Simulation summary

V2Os (P-3m1) by PBEsol+DMFT -> largest lasting moment of a d shell in the paramagnet 0.120 μB, largest instantaneous moment of a d shell 1.825 μB, mass enhancement of the quasiparticles 1.196
Mn2C (Pnnm, #58), under uniaxial strain of +1.6% in the [010] direction, other dimensions fixed by PBEsol+DMFT -> largest lasting moment of a d shell in the paramagnet 1.098 μB, largest instantaneous moment of a d shell 2.236 μB, mass enhancement of the quasiparticles 2.413
Li2MoTe4 (I-42m), at 4 GPa by PBEsol+DMFT -> largest lasting moment of a d shell in the paramagnet 0.000 μB, largest instantaneous moment of a d shell 1.782 μB, mass enhancement of the quasiparticles 1.041
PbCo2Mn (Fm-3m, #225) by PBEsol+DMFT -> largest lasting moment of a d shell in the paramagnet 3.598 μB, largest instantaneous moment of a d shell 3.738 μB
gillespite-type CrSrSi4O10 by PBEsol+DMFT -> largest lasting moment of a d shell in the paramagnet 3.900 μB, largest instantaneous moment of a d shell 3.957 μB
GaCo2Ir2Fe2Si (P-4m2, #115) by PBEsol+DMFT -> largest lasting moment of a d shell in the paramagnet 2.604 μB, largest instantaneous moment of a d shell 2.801 μB
SnRh2Ba (R-3m, #166) by PBEsol+DMFT -> largest lasting moment of a d shell in the paramagnet 0.085 μB, largest instantaneous moment of a d shell 1.105 μB, mass enhancement of the quasiparticles 1.161
hcp Co (P63/mmc), -2.4% uniaxial strain along [1-100] by PBEsol+DMFT -> largest lasting moment of a d shell in the paramagnet 0.612 μB, largest instantaneous moment of a d shell 1.573 μB, mass enhancement of the quasiparticles 1.969
Fe3Mn (Pmma, #51) by PBEsol+DMFT -> largest lasting moment of a d shell in the paramagnet 1.628 μB, largest instantaneous moment of a d shell 2.465 μB
Al4Ni3Co2 (Pmmm, #47) by PBEsol+DMFT -> largest lasting moment of a d shell in the paramagnet 1.487 μB, largest instantaneous moment of a d shell 1.811 μB, mass enhancement of the quasiparticles 4.743
Pt2Ni9Ge (I4/mmm), I4/mmm order with 56% unlike pairs by PBEsol+DMFT -> largest lasting moment of a d shell in the paramagnet 0.296 μB, largest instantaneous moment of a d shell 1.045 μB, mass enhancement of the quasiparticles 1.866
W2V2STe7 (P3m1), -1% biaxial strain in the (0001) plane by PBEsol+DMFT -> largest lasting moment of a d shell in the paramagnet 0.784 μB, largest instantaneous moment of a d shell 2.019 μB, mass enhancement of the quasiparticles 1.714